First-principles data

PBEsol+DMFT predicts that the (0001) surface of Co3PtNi3 in P63/m (4.1 Å film) has a largest persistent d-electron local moment in the paramagnet of 1.553 μ_B, a largest unscreened (instantaneous) d-shell local moment of 1.866 μ_B and an effective mass enhancement of 4.002.

DFT-PBEsol gives substitutional scandium on the aluminum site (Sc<sub>Al</sub>) (site 2 of 5) in TiAl<sub>3</sub> in I4/mmm (4.17% Sc substitution) a near-Fermi-level density of states (DOS, window half-width ≈ 0.4 eV) of 0.475 states/eV per atom.

DFT-r2SCAN predicts that Cu3Ni3Sn2 in Pm has a volume of 13.2 Å³/atom.

DFT-PBEsol predicts that CoPt<sub>2</sub>Cu<sub>4</sub> in Immm has a near-Fermi-level density of states (DOS, window half-width ≈ 0.2 eV) of 0.866 states/eV per atom, a spin polarisation of the electronic states near the Fermi level of -61.01 %, a G<sub>VRH</sub> of 68.49 GPa, a Young's modulus E in the Hill approximation of 185.0 GPa, a max. atomic spin moment m<sub>s</sub> of 1.761 μ_B and an isotropic Poisson ratio (VRH) of 0.350.

r²SCAN+rVV10+SOC gives a two-dimensional crystal of In<sub>2</sub>ZrSe<sub>3</sub> in P2<sub>1</sub>/m (layer count 2) an E<sub>vac</sub> − E<sub>CBM</sub> of 4.08 eV.

SevenNet-l3i5 (machine-learned potential) gives Al2Ga2N3P in Pm an incompressibility of 124 GPa.

PET-OMat-S (machine-learned potential) gives a neutral tantalum-on-iridium antisite (Ta<sub>Ir</sub>) in TaIrCo<sub>6</sub> in P4/mmm (32-atom simulation cell, with respect to the elemental phases) a formation enthalpy of -1.30 eV.

DFT-r2SCAN predicts that the Mg<sub>3</sub>SSe<sub>2</sub> (010) surface in Cc (12.4 Å slab) has an E<sub>vac</sub> − E<sub>CBM</sub> of 2.94 eV.

DFT-r2SCAN predicts that a neutral Sn-on-Te antisite (next to 1 Ag, 2 In and 3 Sn) in AgSn2InTe4 in P2/m (32-atom cell, from the pure elements) has a formation enthalpy of 0.99 eV.

HSE12s gives the La<sub>2</sub>Sc<sub>4</sub>Ge<sub>3</sub>O<sub>2</sub> (101) surface in I4/mmm (12.6 Å slab) a near-Fermi-level density of states (DOS, window half-width ≈ 0.2 eV) of 0.506 states/eV per atom.

DFT-PBEsol gives substitutional hafnium on the magnesium site (Hf<sub>Mg</sub>) in bridgmanite (MgSiO<sub>3</sub>) in Pnma (1-in-8 replacement) a substitution energy E<sub>sub</sub> of 4.92 eV.

DFT-r2SCAN predicts that the (100) surface of CsRb4Br5 in I4/mmm (9.8 Å film) has a theoretical bandgap of 4.44 eV.